Simulation summary

Calculations on intermetallic Zr<sub>3</sub>Hg [#221] with two-component LDA yield a bulk positron lifetime of 150 ps. Calculations on h-yttrium orthoferrite [#194] with two-component LDA yield a bulk positron lifetime of 154 ps. With two-component LDA, we obtain for ferric arsenate [#2] a bulk positron lifetime of 232 ps. With two-component LDA, we obtain for the lithium gadolinium antimonide Li<sub>3</sub>GdSb<sub>2</sub> [#164] a bulk positron lifetime of 217 ps.